Computed values

the gas-phase dissociative electron attachment e⁻ + Bi(NH2)2 → Bi(NH2) + NH2⁻ by B2GP-PLYP-D3(BJ)//ωB97X-D3(BJ) (remark: not checked against measurements) => 0 K thermochemical threshold energy 1.30 eV
Ta2N [P-31m], Co in an interstitial position by optB86b-vdW on r²SCAN geometries (remark: not checked against measurements) => solution energy of Co relative to bulk Co 3.33 eV
Hf(NMe2)4 adsorbed on bare RuO2(110), 0.85 intact molecules per nm² by vdW-DF2 (remark: partly dissociated, with a bond stretched by over 18%; at best metastable, as a reacted form is lower in r2SCAN+rVV10) => shortest bond from adsorbate Hf to surface Ru 2.79 Å
Mo [Im-3m], random distribution of interstitial carbon, concentration of 12.0 per 100 host sites, no thermal vibrations, isotropic average by PBEsol + Kubo-Greenwood (remark: not checked against measurements) => electrical resistivity in the T → 0 limit 56.4 μΩ-cm, residual resistivity per unit defect concentration 4.7 μΩ cm per % of sites
bare NiAl(110), Cl atom (in Cl3MoO; bonded to Mo, and to Al of the surface; Cl-Mo 2.52 Å, Cl-surface Al 2.44 Å) of reacted MoOCl4 (split into Cl3MoO (on Al and Ni) and Cl (on Al and Ni)), coverage 1.08 per nm² by r²SCAN ΔSCF on r²SCAN+rVV10 geometries (remark: its lab check passed, but had no case like this; other products may be lower) => Cl 2p3/2 XPS peak position on a Fermi-referenced binding-energy scale calibrated with one measured line 198.54 eV
methyl-functionalized amorphous SiO2 (model of SiOCH) with 2.8 Si-CH3/nm² and 1.4 OH/nm², reaction Ru(tmm)(CO)3 → Ru(tmm)(CO)2* + CO (Ru(tmm)(CO)3 = tricarbonyl(trimethylenemethane)ruthenium) at a full inhibitor layer of butyltrihydroxysilane (bound by Si(nBu)(OH)3 → SiC4H11O3* + H*; 2.8 per nm²), in-plane cell area 1.45 nm² by rev-vdW-DF2//r²SCAN+rVV10 (remark: not checked against measurements; a surface atom is drawn up, over an unknown barrier; one patch of a glass that a learned potential made; the slab may have a lower form) => ΔEr for forming the adsorbed products from the non-interacting reactants 1.42 eV, ΔE_rxn (separated reactants → separated products) 1.42 eV
wurtzite AlN [P6_3mc], Ge atom occupying a N lattice site, charge +1, spin 1, about Cs symmetry, nucleus: Al with 4 N at 1.86 to 1.93 Å, 4.71 Å from the atom with the most spin, mean of 2 alike by HSE (remark: the isotropic part lacks core polarization) => smallest-magnitude principal component of A(²⁷Al) 4.68 MHz, intermediate-magnitude principal component of A(²⁷Al) 4.89 MHz, aluminum-27 A-tensor principal value with the largest magnitude 7.71 MHz
gaseous CoO, name: cobalt monoxide by r²SCAN-D4//ωB97X-D3(BJ) (remark: not checked against measurements; the double hybrid and the other functionals disagree; a ground state's spin is unsure) => vertical photodetachment energy of the anion 1.64 eV
baddeleyite (ZrO2), Zr-site vacancy, charge -3, spin 1/2, about C1 symmetry, nucleus: Zr with 7 O at 1.96 to 2.32 Å, 4.68 Å from the atom with the most spin by HSE (remark: this charge is never the stable one; the isotropic part lacks core polarization) => Zr-91 spin-dipolar hyperfine constant A_dip (A∥ = A_iso + 2A_dip) -0.32 MHz
gaseous (3-aminopropyl)triethoxysilane (APTES), C atom (bonded to 2 H, O and C; one of 3 alike), molecule in vacuo by r²SCAN ΔSCF on r²SCAN+rVV10 geometries => C 1s core ionization energy (vacuum-level reference, calibrated using one measured peak) 291.85 eV, C 1s binding energy shift relative to C bonded to 4 H in gas-phase CH4 1.01 eV, C 1s binding-energy shift excluding final-state relaxation, relative to C coordinated to 4 H in gaseous CH4 1.77 eV, final-state term of ΔBE(C 1s) vs. gas-phase CH4 (reference C bonded to 4 H) -0.76 eV
AlRu [Pm-3m], free-standing (111) nanofilm (thickness 1.12 nm), 13 atomic layers, Al-terminated on both sides, ordered Cl adlayer of 6.5 atoms/nm² on the top surface by r²SCAN (remark: this method missed its lab check on elements' work functions) => (Φ_top + Φ_bottom)/2 4.81 eV
RP-type layered perovskite Ca2HfO4, stress-free, space group Pbca, the ideal Ruddlesden-Popper cell's axes a ≤ b, single domain at 0 K and fixed strain by DFT-LDA => minimum principal static relative permittivity 14.2, second-largest principal static dielectric constant 19.2, ε_static (largest eigenvalue) 20.2
the reaction CH2CH* → C2H2* + H* on Si-terminated C49-TiSi2(021) (axes a < c < b) by rev-vdW-DF2 (remark: this method missed its lab check) => transition-state energy relative to the adsorbed reactant 0.74 eV
gaseous FeH(CO)3⁻, triplet, anion of: tricarbonylhydridoiron by PBE0-D3(BJ)//ωB97X-D3(BJ) (remark: the singlet is spin-contaminated, so the true gap may differ much; a ground state's spin is unsure) => electronic energy difference (singlet minus triplet) 0.25 eV
initially bare W(110), after adsorbing 28.3 H per nm², reaction H(g) → H(surface), 0.85 nm² cell by r²SCAN+rVV10 (remark: this method missed its lab check) => cumulative average reaction energy up to this coverage, starting from zero -2.75 eV
surface reaction CH3C(ads) + O(ads) → CH2C(ads) + OH(ads) on Rh(211) by RPBE//rev-vdW-DF2 (remark: not checked against measurements) => reaction energy E_rxn, non-interacting separate adsorbates 0.15 eV
V_O–N complex near the a-SiO2/a-InGaZnO4 interface, 2.2 Å deep in a-InGaZnO4, measured from interface 1 by r²SCAN (remark: one site in one model; a lower structure may be missing; includes a wider rearrangement of the stack; not checked against measurements) => binding energy with respect to atomic N (positive = exothermic binding), q = +2 → +2 2.67 eV, binding energy Eb referenced to an isolated N atom, positive for a bound state, for the Fermi level at the middle of the amorphous InGaZnO4 band gap 2.67 eV
amorphous InGaZnO4, Ga atom (neighbours O at 1.82, 1.84, 1.85 and 1.92 Å; nearest metal In at 3.03 Å; 2.58 Å from the defect) at interstitial H (charge 0; as H on metal; nearest metals Zn at 1.8 Å, Ga at 2.5 Å, Ga at 2.6 Å, Ga at 2.8 Å and Zn at 2.9 Å) by r²SCAN (remark: a learned potential made the glass; the structure isn't a minimum in HSE06; this form is never the stable one in HSE06) => s-orbital spin population in the atom's PAW sphere -0.002 electrons, spin-up minus spin-down p occupancy of the atom's PAW sphere -0.004 electrons, d-orbital spin population in the atom's PAW sphere 0.000 electrons
monoclinic HfO2, Mo in an interstitial position, spin state with total moment 1 μB for defect charge +3 and 2 μB for defect charge +2, metastable form of the defect at charge +2 by HSE (remark: a lower electronic state was found; such values missed their lab check) => reorganisation energy λ for q = +3, starting at the q = +2 equilibrium geometry 1.50 eV, Huang–Rhys factor S for relaxation in charge state +3 from the geometry of charge state +2 45, effective phonon energy ħΩ in charge state +3, along the +3/+2 configuration coordinate 29 meV, reorganisation energy λ for q = +2, starting at the q = +3 equilibrium geometry 1.38 eV, Huang–Rhys factor S for relaxation in charge state +2 from the geometry of charge state +3 58, effective phonon energy ħΩ in charge state +2, along the +3/+2 configuration coordinate 20 meV
gas-phase reaction Mg(OtBu)2 + NH3 → Mg(NH2)(OtBu) + tBuOH by transition-state theory on PBE0-D3(BJ) (remark: not checked against measurements; the saddle lies below the separated products; the reactants first form a complex; the barrier from the reactants' complex may be much higher) => log10(k_obs/s⁻¹) under pseudo-first-order conditions, 100 Pa co-reactant, 200 °C 1.9, log10(k_obs/s⁻¹) under pseudo-first-order conditions, 100 Pa co-reactant, 300 °C 3.1, log10(k_obs/s⁻¹) under pseudo-first-order conditions, 100 Pa co-reactant, 400 °C 3.9
bond scission of adsorbed CH2CH that gives CH2C* and H* on iridium (111) by optB88-vdW//rev-vdW-DF2 (remark: the same calculation in rev-vdW-DF2 missed its lab check) => transition-state energy relative to the adsorbed reactant 0.26 eV
MoC [P-6m2], Co atom occupying a Mo lattice site by PBEsol on r²SCAN geometries (remark: not checked against measurements) => solution energy of Co relative to bulk Co and bulk Mo 2.36 eV
diamond cubic Si [Fd-3m], interstitial H next to interstitial N, charge 0 by r²SCAN (remark: such values missed their lab check; one k-point can split like atoms by about 0.3 eV; the frozen core may make Si's shifts 10 to 20% too large) => initial-state contribution to the Si 2p XPS binding-energy shift from the pristine crystal, averaged over 2 atoms 1.9 Å from the defect centre -0.05 eV, initial-state shift in Si 2p core-electron binding energy (ΔCEBE) from its perfect-crystal value, for a single atom 2.6 Å from the defect center -0.17 eV, initial-state shift in Si 2p core-electron binding energy (ΔCEBE) from its perfect-crystal value, for a single atom 2.7 Å from the defect center -0.18 eV, initial-state contribution to the Si 2p XPS binding-energy shift from the pristine crystal, averaged over 2 atoms 3.0 Å from the defect centre 0.12 eV, initial-state shift in Si 2p core-electron binding energy (ΔCEBE) from its perfect-crystal value, for a single atom 3.2 Å from the defect center -0.21 eV, initial-state shift in Si 2p core-electron binding energy (ΔCEBE) from its perfect-crystal value, for a single atom 3.3 Å from the defect center -0.21 eV
bixbyite In2O3 [Ia-3], H in an interstitial position, charge state +1, free-carrier scattering neglected, defect concentration 1 × 10²⁰ cm⁻³ by r²SCAN + T-matrix and Boltzmann transport (remark: this method missed its lab check on dopants that give free carriers; the defect's scattering is probably a little low) => lattice contribution to the thermal conductivity at 200 K 21.5 W/m·K, lattice contribution to the thermal conductivity at 400 K 9.32 W/m·K, lattice contribution to the thermal conductivity at 600 K 6.20 W/m·K
cubic Y2O3, C in an interstitial position by r²SCAN (remark: the spin is unsure; a lower state may be missing) => number of singly occupied orbitals in the -2 charge state 0.0
Si(001)–Si3N4 interface, Si vacancy with added 2 H (charge +1; spin moment 1 μB; 3.8 Å into the Si from the interface; nearest its centre are H at 1.0 Å, H at 1.0 Å and Si at 2.2 Å) in a stack by PBEsol on HSE06 geometries (remark: atoms' shifts narrowly missed their lab check; one small model of the interface) => defect-induced Si 2p XPS binding energy shift in the initial-state approximation for the one atom of the higher-valued of 2 types located 4.0 Å from the center of the defect 0.16 eV, change in Si 2p binding energy on introducing the defect (initial-state model, single atom, lower in value of 2 kinds of site 4.1 Å from the defect centre) 0.04 eV, defect-induced Si 2p XPS binding energy shift in the initial-state approximation for the one atom of the higher-valued of 2 types located 4.1 Å from the center of the defect 0.34 eV, N 1s ΔBE due to the defect (initial state, single atom, r = 4.3 Å from the defect centre) 0.19 eV, N 1s ΔBE due to the defect (initial state, single atom, r = 4.4 Å from the defect centre) 0.19 eV, Si 2p ΔBE due to the defect (initial state, single atom, r = 4.5 Å from the defect centre) 0.10 eV
gaseous RhBr2⁺, triplet, cation of: rhodium dibromide by B2GP-PLYP-D3(BJ)//ωB97X-D3(BJ) (remark: the singlet is spin-contaminated, so the true gap is probably about twice this; a ground state's spin is unsure; spin-contaminated) => electronic energy difference (singlet minus triplet) -0.17 eV
AlPd [P2_13], Pd antisite on the Al site by r²SCAN + dilute-defect thermodynamics (remark: not checked against measurements) => effective defect formation energy E_f,eff from the local Arrhenius slope of concentration at 300 °C, stoichiometric compound 1.57 eV, effective formation energy at 300 °C with 0.2 at.% excess Al 3.14 eV, effective formation energy at 300 °C with 0.2 at.% excess Pd 0.00 eV
AlB2-type ScB2, r2SCAN-relaxed structure by LAK => ρ₀λ product along a (constant mean free path approximation) 10.2 ×10⁻¹⁶ Ω m², (ρ₀λ)_c, constant mean free path 12.0 ×10⁻¹⁶ Ω m², ρλ (constant λ, from direction-averaged σ) 10.8 ×10⁻¹⁶ Ω m²
SiCl2 adsorbed on Ni/Si-terminated NiSi(111) by rev-vdW-DF2 (remark: this method missed its lab check on binding energies) => harmonic Gibbs free energy of adsorption at 10 Pa and 200 °C -1.08 eV, harmonic Gibbs free energy of adsorption at 10 Pa and 300 °C -0.82 eV, harmonic Gibbs free energy of adsorption at 10 Pa and 400 °C -0.56 eV
AlN (wurtzite), Sc content 27.1% of cation sites, (0001) thin film under +1% biaxial strain, one quasirandom Al35Sc13N48 supercell by DFT-LDA (remark: the same calculation in r2SCAN+rVV10 missed its lab check) => optical dielectric constant normal to the c-axis 5.22, electronic dielectric constant along [0001] 5.50
gaseous TaF3Cl, name: chlorotrifluorotantalum by binary-encounter-Bethe (BEB) theory on Hartree-Fock orbitals with an ωB97M-V threshold (remark: not checked against measurements; Hartree-Fock's electronic state may differ from DFT's) => σ_ion (total, electron impact, 70 eV) 8.75 Å², σ_ion (total, electron impact, 100 eV) 9.08 Å², σ_ion (total, electron impact, 200 eV) 7.95 Å², σ_ion (total, electron impact, 500 eV) 5.08 Å², σ_ion (total, electron impact, 1000 eV) 3.19 Å²